- amorphous InGaZnO4, O atom (bonded to 2 In and 1 Ga; 2.55 Å from the defect) at an O vacancy holding one H (charge -1; as H on metal; the missing O was bonded to 3 In and 1 Zn; nearest metals Zn at 1.7 Å, In at 2.0 Å, In at 2.3 Å, In at 2.3 Å and Zn at 3.0 Å): LAK on r²SCAN geometries (remark: such values missed their lab check; a learned potential made the glass; it may ionize in a larger cell; metals trap two of the electrons, and in HSE06 such forms are almost never as stable as charge +1) quadrupole coupling C_Q of ¹⁷O 3.45 MHz
- Ru in P63/mmc, cleavage through a sheet of interstitial H in the (0001) plane, 31.58 H per nm² or 2 per primitive cell of the plane, neutral cell, cut between atomic planes 2.13 Å apart: r²SCAN+rVV10 on r²SCAN geometries (remark: not checked against measurements) relaxed work of separation (both faces together) 1.538 J/m²
- amorphous In-Ga-Zn oxide (In:Ga:Zn = 3:1:1), In atom (bonded to 4 O and 1 H; to 5 O without the defect; 1.77 Å from the defect) at an O vacancy holding one H (charge -1; as H on metal; the missing O was bonded to 3 In; nearest metals In at 1.8 Å, In at 1.9 Å, In at 2.1 Å, Ga at 3.5 Å and In at 3.7 Å): r2SCAN meta-GGA (remark: such values missed their lab check, which had only other elements; a learned potential made the glass; it may ionize in a larger cell; metals trap two of the electrons, and in HSE06 such forms are almost never as stable as charge +1) quadrupole coupling C_Q of ¹¹⁵In 73 MHz, field-gradient asymmetry η 0.39
- substitutional nitrogen impurity (N_O) in amorphous In-Ga-Zn-O of composition In:Ga:Zn = 1:1:4, at an O site originally bonded to Zn at 1.94 Å, Zn at 1.99 Å, Zn at 2.01 Å, Zn at 2.02 Å: r2SCAN meta-GGA (remark: a learned potential made the glass; not checked against measurements, and a related check on crystals missed; one site in one model; may include the glass's own relaxation; includes a lasting rearrangement of the glass; in a larger cell the conduction band may take its electrons) transition level above valence band (+1/-1) 0.65 eV
- half-Heusler CuMgSb: PBEsol + Boltzmann transport with electron-phonon scattering (remark: the same calculation in r2SCAN missed its lab check) phonon-limited resistivity at 295 K 18.0 μΩ cm, electron mean free path at 295 K, as ρλ over the phonon-limited resistivity 22.0 nm
- gas-phase dissociation GaH2Ph → GaH2 + Ph: PBE0-D3(BJ)//ωB97X-D3(BJ) (remark: not checked against measurements) bond dissociation energy at 0 K 3.59 eV
- AsGa, P_Ga center, net spin 1 μB at charge +1 and 0 μB at charge 0, in a metastable form at charge 0: HSE06 hybrid DFT (remark: the same atoms are lower as another defect; such energies were too low in their lab check) vertical emission energy if radiative (electron capture at charge +1) 0.22 eV, vertical photoionization energy (electron release from charge 0) 0.49 eV, vertical emission energy if radiative (hole capture at charge 0) 0.86 eV, vertical photoionization energy (hole release from charge +1) 1.13 eV
- CCO adsorbed on Co(0001): rev-vdW-DF2 shortest bond from adsorbate C to surface Co 1.93 Å, C-C bond length within the adsorbate 1.32 Å, C-O bond length within the adsorbate 1.17 Å